Computed values

Compound, Space group, System, Functional, Remark, Result
clean rutile SnO2(110), -, "ordered monolayer of the phosphonic acid C11H23O3P (R-PO(OH)2 → RPO3H* + H*, R = undec-10-enyl, H* on a surface anion), 3.11 molecules per nm², 2 per cell", rev-vdW-DF2, "this kind of calculation missed its lab check; sensitive to the slab's thickness; such tilts were far too large; a proton has passed between the heads, so the equation gives their average form", average angle between the molecular tails and the surface normal 56.5 deg
ordered Hf0.5Zr0.5O2, Pc, "Y replacing Hf next to Al replacing Zr (YHf–AlZr), polar orthorhombic phase, Hf and Zr in alternate (001) planes, charge -1, spin 1/2, about C1 symmetry, nucleus: Zr with 7 O at 2.03 to 2.31 Å, 4.67 Å from the atom with the most spin", PBEsol on HSE06 geometries, this charge is never the stable one, ⁹¹Zr nuclear quadrupole coupling constant (NQCC) 24.7 MHz; spin density integrated over the atom's Voronoi cell 0.000 electrons
uncovered Al(111) surface, -, "reaction InMe3 → InMe2* + Me* (dissociative adsorption), 1.10 nm² cell", RPBE//r2SCAN+rVV10, not checked against measurements, adsorption energy before reaction (negative if bound) 0.18 eV; ΔE_rxn from the separated reactants to the product -0.22 eV
amorphous GeSe2, -, "one CO2 molecule, at one cell's bottleneck, centred 2.62 Å from the nearest atom of the undisturbed glass, closest contact O to Se 2.85 Å", r2SCAN+rVV10, "not checked against measurements; a learned potential made the glass; the top is approximate, as no saddle converged", "percolation barrier for permeation through the glass, measured from the free gas 0.17 eV; activation energy for diffusion, from the most stable site to the top of the easiest path through the glass 0.55 eV; ΔZPE (permeation barrier) 0.02 eV"